{"compound": "Cu3GeO4", "space_group": "C2/m, #12", "method": "r²SCAN", "theoretical density [g/cm3]": 6.06, "decomposition energy ΔEd (compound minus competing phases) [meV/atom]": 14, "cohesive energy [eV atom⁻¹]": 4.42}
{"compound": "PbC2NH8I2Br", "space_group": "P1, #1", "method": "r²SCAN", "theoretical density [g/cm3]": 3.64, "decomposition energy ΔEd (compound minus competing phases) [meV/atom]": 50, "cohesive energy [eV atom⁻¹]": 3.44}
{"compound": "Hf3Y2O9", "space_group": "P-1, #2", "method": "r²SCAN", "theoretical density [g/cm3]": 8.28, "decomposition energy ΔEd (compound minus competing phases) [meV/atom]": 4, "cohesive energy [eV atom⁻¹]": 7.65}
{"compound": "AlBe2AgO4", "space_group": "P-3m1, #164", "method": "r²SCAN", "theoretical density [g/cm3]": 5.20, "decomposition energy ΔEd (compound minus competing phases) [meV/atom]": 79, "cohesive energy [eV atom⁻¹]": 5.68}
{"compound": "tetragonal FeMnAs", "method": "r²SCAN", "theoretical density [g/cm3]": 7.03, "decomposition energy ΔEd (compound minus competing phases) [meV/atom]": 4, "cohesive energy [eV atom⁻¹]": 3.88, "N(EF) [per eV per atom]": 0.34}
{"compound": "Mo2Nb2C3", "space_group": "C2/c, #15", "method": "r²SCAN", "theoretical density [g/cm3]": 8.15, "cohesive energy [eV atom⁻¹]": 7.08, "N(EF) [per eV per atom]": 0.364}
{"compound": "PdFe2", "space_group": "P4/nmm, #129", "method": "r²SCAN", "theoretical density [g/cm3]": 9.27, "decomposition energy ΔEd (compound minus competing phases) [meV/atom]": -4, "cohesive energy [eV atom⁻¹]": 4.57, "N(EF) [per eV per atom]": 0.52}
{"compound": "LiK3Te", "space_group": "P-6m2, #187", "method": "r²SCAN", "theoretical density [g/cm3]": 1.66, "decomposition energy ΔEd (compound minus competing phases) [meV/atom]": 61, "cohesive energy [eV atom⁻¹]": 1.98, "N(EF) [per eV per atom]": 0.38}
{"compound": "Y3LaBaSi3O13", "space_group": "P6_3, #173", "method": "r²SCAN", "theoretical density [g/cm3]": 5.01, "decomposition energy ΔEd (compound minus competing phases) [meV/atom]": 20, "cohesive energy [eV atom⁻¹]": 6.83}
{"compound": "SnCoFeNbZrTe", "space_group": "R3m, #160", "method": "r2SCAN+rVV10", "theoretical density [g/cm3]": 8.46, "cohesive energy [eV atom⁻¹]": 5.18}
{"compound": "magnesite (magnesium carbonate)", "space_group": "R-3c, #167", "method": "rev-vdW-DF2", "theoretical density [g/cm3]": 2.97, "decomposition energy ΔEd (compound minus competing phases) [meV/atom]": -156, "experimental value": "density 3 g/cm³ (magnesite, 288 to 293 K)"}
{"compound": "Ba3P", "space_group": "C2/m, #12", "method": "r2SCAN+rVV10", "theoretical density [g/cm3]": 3.47, "cohesive energy [eV atom⁻¹]": 3.32, "N(EF) [per eV per atom]": 0.382}
{"compound": "Au2Na4O", "space_group": "P4/nmm, #129", "method": "r²SCAN", "theoretical density [g/cm3]": 6.95, "decomposition energy ΔEd (compound minus competing phases) [meV/atom]": 86, "cohesive energy [eV atom⁻¹]": 2.70, "N(EF) [per eV per atom]": 0.14}
{"compound": "Co5Ta2Hf3Li3Ge5", "space_group": "C2, #5", "method": "r2SCAN+rVV10", "theoretical density [g/cm3]": 10.53, "decomposition energy ΔEd (compound minus competing phases) [meV/atom]": 34, "cohesive energy [eV atom⁻¹]": 5.31}
{"compound": "BaAg2Sn2", "space_group": "I4/mmm", "method": "r²SCAN", "theoretical density [g/cm3]": 7.24, "decomposition energy ΔEd (compound minus competing phases) [meV/atom]": -12, "cohesive energy [eV atom⁻¹]": 3.27, "N(EF) [per eV per atom]": 0.34, "experimental value": "density 7.47 g/cm³ (ThCr2Si2 type, X-ray density, X-ray diffraction)"}
{"compound": "V3Nb3Si2", "space_group": "R32, #155", "method": "r²SCAN", "theoretical density [g/cm3]": 6.85, "cohesive energy [eV atom⁻¹]": 5.74, "N(EF) [per eV per atom]": 0.853}